r²SCAN predicts that Hf1 Pd9 Zr2 in P4/mmm has a ρ × λ (worst axis) of 45.1 ×10⁻¹⁶ Ω m².
r²SCAN gives Cu1 Hf1 In1 Zr1 in P4mm an EFG tensor eigenvalue Vzz for Hf of 9.63 ×10²¹ V/m², an asymmetry parameter η of the Hf EFG tensor of 0.00, an unsigned quadrupole coupling constant (QCC) of Hf of 785 MHz, a highest ν_NQR(Hf) of 168 MHz, an EFG tensor eigenvalue Vzz for Zr of 2.18 ×10²¹ V/m² and an asymmetry parameter η of the Zr EFG tensor of 0.00.
r²SCAN predicts that O11 Pb1 Ta2 V2 in R-3m has an EFG tensor eigenvalue Vzz for Pb of -26.9 ×10²¹ V/m², an asymmetry parameter η of the Pb EFG tensor of 0.00, an EFG tensor eigenvalue Vzz for Ta of -2.70 ×10²¹ V/m², an asymmetry parameter η of the Ta EFG tensor of 0.00, an unsigned quadrupole coupling constant (QCC) of Ta of 207 MHz and a highest ν_NQR(Ta) of 44.4 MHz.
r²SCAN gives MoCoNi3 in Cm an unsigned quadrupole coupling constant (QCC) of Co of 22.0 MHz and a highest ν_NQR(Co) of 4.69 MHz.
r²SCAN gives HfPd2Cu in Pmmn a small-sphere absorption in water over the 400–700 nm range of 13 μm²/μm³ and a small-sphere absorption in water over the 700–1350 nm range of 7.2 μm²/μm³.
r²SCAN predicts that VPt in P4/mmm has an EFG tensor eigenvalue Vzz for V of 2.24 ×10²¹ V/m², an asymmetry parameter η of the V EFG tensor of 0.00, an unsigned quadrupole coupling constant (QCC) of V of 2.82 MHz and a highest ν_NQR(V) of 0.603 MHz.
r2SCAN+rVV10 shifted to the HSE06 gap predicts that Ce1 Cl8 Cu1 Li2 in P-1 has a n(0) of 1.97, an electronic contribution to the dielectric constant of 3.86, a n at 589 nm of 2.12, an optical birefringence (λ → ∞) of 0.192, a 589 nm birefringence of 0.273 and a direct absorption onset at α = 1 μm⁻¹ of 2.55 eV.
r²SCAN gives Cu1 Y1 Zn4 in Pmma a mean Bader charge on yttrium atoms of 1.64 e, a mean Bader charge on copper atoms of -0.62 e and a mean Bader charge on zinc atoms of -0.25 e.
HSE gives Sr4SbAsO in I4mm a computed E_gap of 1.74 eV.
r²SCAN gives Ca2 N5 W2 in C2/m a computed Eg (with SOC) of 0.00 eV.
r²SCAN gives Mg1 Pt3 Si4 Y2 in P-4m2 an imaginary part of the interband dielectric function at 0.5 eV of 68, an imaginary part of the interband dielectric function at 0.75 eV of 31, an imaginary part of the interband dielectric function at 1 eV of 19, an imaginary part of the interband dielectric function at 1.25 eV of 15, an imaginary part of the interband dielectric function at 1.5 eV of 12 and an imaginary part of the interband dielectric function at 2 eV of 13.
r2SCAN+U gives Ca1 Mn2 O14 P4 in P1 a formation energy relative to the convex hull of 49 meV atom⁻¹ and a density of 3.04 g cm⁻³.
r²SCAN gives NdCuSn in P63mc a Cu–Sn nearest-neighbor distance of 2.70 Å and a Nd–Cu nearest-neighbor distance of 3.03 Å.
r2SCAN+U predicts that Co2 Li5 Ni5 O12 in C2 has a Co–O nearest-neighbor distance of 1.89 Å, a Ni–O nearest-neighbor distance of 1.93 Å and a Li–O nearest-neighbor distance of 2.00 Å.
r²SCAN gives Pd2 Rh1 Sc2 Sn3 Y1 in Amm2 an electron occupation of the 4d subshell per yttrium atom of 2.1, an yttrium 4d band centre (filled states only, Fermi level at zero) of -2.61 eV, an electron occupation of the 3d subshell per scandium atom of 1.8, a scandium 3d band centre (filled states only, Fermi level at zero) of -2.10 eV, an electron occupation of the 4d subshell per rhodium atom of 8.4 and a rhodium 4d band centre (filled states only, Fermi level at zero) of -2.73 eV.
r²SCAN predicts that B2 Ir1 La1 Ru1 in I-4m2 has a bulk elastic modulus of 134 GPa.
r²SCAN gives Mg8Ru in I4/mmm a formation energy of 0.01 eV/atom.
r²SCAN predicts that Au1 Cu1 Mg1 Pd1 in F-43m has an unscreened Drude plasma energy of 7.95 eV, a plasmonic FOM (−Re ε/Im ε) at 633 nm of 1.2, a total solar absorptance of an opaque surface of 23 %, a visible light transmittance of a 10 nm film of 44 % and an average imaginary part of the interband relative permittivity (800–2500 nm) of 7.8.
r²SCAN gives C2 Ga1 Hf4 Sn1 in P-6m2 an EFG tensor eigenvalue Vzz for C of 0.17 ×10²¹ V/m² and an asymmetry parameter η of the C EFG tensor of 0.00.
r²SCAN predicts that RbBa2OsO5 in Immm has an a-axis electron effective mass of 0.84 m₀.
r²SCAN predicts that Bi7 O18 Ru3 in Cm has a slope of Eg versus pressure of -78.9 meV/GPa, a computed dE_g/d ln V of 6.82 eV, a computed dE_g^dir/d ln V of 4.27 eV, a volume scaling exponent of the magnetic moment of 0.24 and a bulk modulus B of 86.5 GPa.
r2SCAN+U gives Mn1 O6 Os1 Ra1 in C2 an atomic volume of 14.9 A^3/atom.
r2SCAN+U predicts that Ba2 Cl1 F7 Mn1 Ni1 in P21/m has a Ni–F nearest-neighbor distance of 1.99 Å, a Mn–F nearest-neighbor distance of 2.06 Å, a Ni–Cl nearest-neighbor distance of 2.47 Å and a Ba–F nearest-neighbor distance of 2.64 Å.
r²SCAN predicts that Au1 Hf1 Pd1 Zn1 in F-43m has a Fermi-level density of states g(EF) in the presence of SOC of 0.49 per eV per atom.